DFT results

CaCu₃Ge₄O₁₂ (Im3̄, no. 204)
functional: r²SCAN
ratio of bulk to shear moduli (K/G): 1.68
longitudinal sound velocity: 8.18 km/s
sound velocity vT (shear mode): 4.71 km/s
average sound velocity: 5.23 km/s
Debye characteristic temperature: 738 K
minimum lattice thermal conductivity: 2.2 W/m·K

RbErZnTe₃ (Cmcm, no. 63)
functional: r²SCAN+rVV10
ratio of bulk to shear moduli (K/G): 1.68
longitudinal sound velocity: 2.72 km/s
sound velocity vT (shear mode): 1.57 km/s
average sound velocity: 1.74 km/s
Debye characteristic temperature: 161 K
minimum lattice thermal conductivity: 0.31 W/m·K

HfNbO4 (P21/c)
functional: r²SCAN
ratio of bulk to shear moduli (K/G): 2.69
longitudinal sound velocity: 6.82 km/s
sound velocity vT (shear mode): 3.40 km/s
average sound velocity: 3.81 km/s
Debye characteristic temperature: 491 K
minimum lattice thermal conductivity: 1.4 W/m·K

ordered LaIn₀.₅Ga₀.₅O₃ (P2₁/c, no. 14)
functional: r²SCAN
ratio of bulk to shear moduli (K/G): 2.36
longitudinal sound velocity: 6.08 km/s
sound velocity vT (shear mode): 3.17 km/s
average sound velocity: 3.54 km/s
Debye characteristic temperature: 449 K
minimum lattice thermal conductivity: 1.3 W/m·K

SrLa₄Pt₄ (I4/m, no. 87)
functional: r²SCAN
remark: metallic, and in good metals electrons carry most of the heat
ratio of bulk to shear moduli (K/G): 2.46
longitudinal sound velocity: 3.04 km/s
sound velocity vT (shear mode): 1.56 km/s
average sound velocity: 1.75 km/s
Debye characteristic temperature: 166 K
minimum lattice thermal conductivity: 0.35 W/m·K

TaCr₂Si₆ (C222, no. 21)
functional: r²SCAN
remark: metallic, and in good metals electrons carry most of the heat
ratio of bulk to shear moduli (K/G): 1.20
longitudinal sound velocity: 7.78 km/s
sound velocity vT (shear mode): 4.89 km/s
average sound velocity: 5.39 km/s
Debye characteristic temperature: 687 K
minimum lattice thermal conductivity: 1.8 W/m·K

Y₆CrSi₂S₁₄ (P1, no. 1)
functional: r²SCAN
ratio of bulk to shear moduli (K/G): 2.09
longitudinal sound velocity: 5.56 km/s
sound velocity vT (shear mode): 3.01 km/s
average sound velocity: 3.35 km/s
Debye characteristic temperature: 363 K
minimum lattice thermal conductivity: 0.85 W/m·K

CsMoF₇ (Pa3̄, no. 205)
functional: r²SCAN
ratio of bulk to shear moduli (K/G): 2.36
longitudinal sound velocity: 2.49 km/s
sound velocity vT (shear mode): 1.30 km/s
average sound velocity: 1.45 km/s
Debye characteristic temperature: 169 K
minimum lattice thermal conductivity: 0.43 W/m·K

Hf2WAu (P4/mmm)
functional: r²SCAN
remark: metallic, and in good metals electrons carry most of the heat
ratio of bulk to shear moduli (K/G): 2.93
longitudinal sound velocity: 3.85 km/s
sound velocity vT (shear mode): 1.86 km/s
average sound velocity: 2.09 km/s
Debye characteristic temperature: 234 K
minimum lattice thermal conductivity: 0.60 W/m·K

ScBr₃ (R3̄, no. 148)
functional: r²SCAN+rVV10
ratio of bulk to shear moduli (K/G): 1.63
longitudinal sound velocity: 2.73 km/s
sound velocity vT (shear mode): 1.59 km/s
average sound velocity: 1.76 km/s
Debye characteristic temperature: 169 K
minimum lattice thermal conductivity: 0.34 W/m·K

CaMg₁₄Zr (P4/mmm, no. 123)
functional: r²SCAN
remark: metallic, and in good metals electrons carry most of the heat
ratio of bulk to shear moduli (K/G): 1.99
longitudinal sound velocity: 5.63 km/s
sound velocity vT (shear mode): 3.09 km/s
average sound velocity: 3.44 km/s
Debye characteristic temperature: 359 K
minimum lattice thermal conductivity: 0.81 W/m·K

YNi₃Si (P4mm, no. 99)
functional: r²SCAN
remark: metallic, and in good metals electrons carry most of the heat
ratio of bulk to shear moduli (K/G): 2.35
longitudinal sound velocity: 5.83 km/s
sound velocity vT (shear mode): 3.04 km/s
average sound velocity: 3.40 km/s
Debye characteristic temperature: 415 K
minimum lattice thermal conductivity: 1.1 W/m·K